DFT results

Formula & System & Functional & Remark & Result \\
\hline
polar Pca2₁ HfO$_2$ containing Sc on 12.5% of cation sites together with compensating O-site vacancies on 3.12% of O sites & (001) film with ε$_{xx}$ = ε$_{yy}$ = -2% in the film plane, one Hf$_{28}$Sc$_4$O$_{62}$ SQS supercell, homogeneous reversal via space group Pbcm, O atoms traversing the cation planes & PBEsol & not checked against measurements; includes an atom's hop to another site & switching barrier 148.8 meV per formula unit; energy of the reversed state relative to the start, with the dopants left in place 6.5 meV per formula unit; spontaneous polarization (half the charge switched along c) 71.1 μC/cm² \\
polar orthorhombic ZrO$_2$ (space group Pca2_1) with 6.25% of the cations replaced by Ca and 12.5% by Nb & zero stress, single Zr$_{26}$Nb$_4$Ca$_2$O$_{64}$ SQS, homogeneous polarization switching via the tetragonal phase & r2SCAN & not checked against measurements & switching barrier 31.3 meV per formula unit; energy of the reversed state relative to the start, with the dopants left in place -14.1 meV per formula unit; spontaneous polarization (half the charge switched along c) 49.4 μC/cm² \\
Pca21-phase Hf$_{0.5}$Zr$_{0.5}$O$_2$ doped with 3.12% Al and 3.12% Sc (cation-site basis) and containing 1.56% compensating O vacancies (O-site basis) & zero stress, single Hf$_{15}$Zr$_{15}$AlScO$_{63}$ SQS, homogeneous polarization switching via the tetragonal phase & r2SCAN & not checked against measurements & switching barrier 47.6 meV per formula unit; energy of the reversed state relative to the start, with the dopants left in place 17.5 meV per formula unit; spontaneous polarization (half the charge switched along c) 46.0 μC/cm² \\
wurtzite AlN co-doped with Li (8.33% of cation sites) and V (8.33% of cation sites) & zero stress, single Al$_{40}$Li$_4$V$_4$N$_{48}$ SQS, lowest-energy unconstrained switching path found, 48 f.u. reversed & HSE06 on r2SCAN+rVV10 geometries & not checked against measurements; a structure wasn't relaxed in its final electronic state; a structure has almost no gap, so the k-mesh may be too coarse; an electronic state is unsure & switching barrier 67.7 meV per formula unit \\
wz-Al$_{0.67}$Sc$_{0.33}$N alloyed with As at an anion fraction of 2.08% & σ = 0, Al$_{32}$Sc$_{16}$N$_{47}$As SQS (one configuration), homogeneous P reversal, wurtzite → h-BN-like → inverted wurtzite & LDA & not checked against measurements & switching barrier 85.1 meV per formula unit; energy of the reversed state relative to the start, with the dopants left in place 13.1 meV per formula unit; spontaneous polarization (half the charge switched along c) 105.6 μC/cm² \\
polar Pca2₁ Hf$_{0.75}$Zr$_{0.25}$O$_2$ containing Ba on 3.12% of cation sites together with compensating O-site vacancies on 1.56% of O sites & fully relaxed, one Hf$_{23}$Zr$_8$BaO$_{63}$ SQS, uniform shift-across (SA) switching path through Pbcm, O passing through the cation planes & r2SCAN+rVV10 & not checked against measurements & switching barrier 148.8 meV per formula unit; energy of the reversed state relative to the start, with the dopants left in place -1.2 meV per formula unit; spontaneous polarization (half the charge switched along c) 64.2 μC/cm² \\
wurtzite AlN co-doped with In (12.5% of cation sites) and Y (12.5% of cation sites) & zero stress, single Al$_{36}$In$_6$Y$_6$N$_{48}$ SQS, lowest-energy unconstrained switching path found, 48 f.u. reversed & HSE06 on r2SCAN+rVV10 geometries & not checked against measurements & switching barrier 71.5 meV per formula unit \\
wurtzite GaN with Be on 16.7% of the cation sites and Zr on 16.7% of the cation sites & stress-free, one quasi-random Ga32Be8Zr8N48 cell, uniform polarization reversal through the layered hexagonal structure & r2SCAN & not checked against measurements & switching barrier 294.0 meV per formula unit; energy of the reversed state relative to the start, with the dopants left in place -0.8 meV per formula unit; spontaneous polarization (half the charge switched along c) 123.1 μC/cm² \\
polar orthorhombic HfO$_2$ (space group Pca2_1) with 3.12% of the cations replaced by La and 3.12% by V & zero stress, single Hf$_{30}$LaVO$_{64}$ SQS, lowest-energy unconstrained switching path found, 32 f.u. reversed & LDA & not checked against measurements & switching barrier 39.3 meV per formula unit \\
polar orthorhombic Pca21 phase of Hf$_{0.5}$Zr$_{0.5}$O$_2$ codoped with nitrogen on 1.56% and fluorine on 1.56% of the anion sites & zero external stress, one special quasi-random Hf$_{16}$Zr$_{16}$O$_{62}$NF cell, domain-wall-free switching with interchange of the spacer and polar layers & r2SCAN+rVV10 & not checked against measurements; another path to the same state is lower & switching barrier 107.6 meV per formula unit \\
orthorhombic Pca2_1 HfO$_2$:Ca (3.12% of cation sites) with compensating vacancies on 1.56% and additional uncompensated vacancies on 3.12% of the O sites & fully relaxed, one Hf$_{31}$CaO$_{61}$ SQS, uniform shift-across (SA) switching path through Pbcm, O passing through the cation planes & PBEsol & not checked against measurements & switching barrier 159.8 meV per formula unit; energy of the reversed state relative to the start, with the dopants left in place 13.4 meV per formula unit; spontaneous polarization (half the charge switched along c) 66.1 μC/cm² \\
cation–anion codoped Pca2₁ ZrO$_2$ (Sc on 3.12% of cation sites, Cl on 1.56% of anion sites) & zero stress, single Zr$_{31}$ScO$_{63}$Cl SQS, lowest-energy unconstrained switching path found, 32 f.u. reversed & LDA & not checked against measurements; the saddle is unconfirmed & switching barrier 40.3 meV per formula unit \\
polar orthorhombic Hf$_{0.5}$Zr$_{0.5}$O$_2$ (No. 29) with 3.12% of the anions replaced by N and 1.56% of the O sites vacant to balance charge & 0% biaxially strained (001) film, disorder represented by a single Hf$_{16}$Zr$_{16}$O$_{61}$N$_2$ SQS, concerted polarization flip along the tetragonal pathway & r2SCAN & not checked against measurements; the tetragonal structure is distorted & switching barrier 52.9 meV per formula unit; energy of the reversed state relative to the start, with the dopants left in place 11.1 meV per formula unit; spontaneous polarization (half the charge switched along c) 47.9 μC/cm² \\
polar orthorhombic (Pca21) Hf0.5Zr0.5O2 with Tb on 18.8% of the cation sites and compensating vacancies on 4.69% of the O sites & stress-free, one quasi-random Hf13Zr13Tb6O61 cell, uniform polarization reversal with oxygen crossing the cation planes, through Pbcm & r2SCAN+rVV10 & not checked against measurements; the polar phase is strongly distorted; a more distorted form of the stress-free polar phase is lower & switching barrier 126.8 meV per formula unit; energy of the reversed state relative to the start, with the dopants left in place 38.9 meV per formula unit; spontaneous polarization (half the charge switched along c) 71.7 μC/cm² \\
wurtzite AlN co-doped with Be (4.17% of cation sites) and Si (4.17% of cation sites) & zero stress, single Al$_{44}$Be$_2$Si$_2$N$_{48}$ SQS, lowest-energy unconstrained switching path found, 48 f.u. reversed & r2SCAN & not checked against measurements & switching barrier 85.0 meV per formula unit \\
wurtzite GaN with Be on 4.17% of the cation sites and Si on 4.17% of the cation sites & stress-free, one quasi-random Ga44Be2Si2N48 cell, lowest unconstrained path found for polarization reversal in 48 formula units & r2SCAN+rVV10 & not checked against measurements & switching barrier 117.8 meV per formula unit \\